Computed values

Compound  Space group  Method  Result
Hg$_3$Mo$_2$O$_9$  P2$_1$/m, No. 11  HSE06  energy of formation -1.24 eV/atom
Ca$_2$Ni$_3$Ge$_2$  Pmma, No. 51  r²SCAN  computed band gap 0.00 eV
Li$_2$SrPbO$_4$ (0 0 1) surface  I-42m, No. 121  r²SCAN  surface energy 0.78 J/m2
NaBa$_3$TaO$_6$ (12-32) surface  R-3c, No. 167  r²SCAN  surface energy 0.94 J/m2